Pt7Ni2 (P-31m), at 7.5 GPa / MEAM (force field) (remark: without LO-TO splitting) / highest zone-center phonon 217 cm⁻¹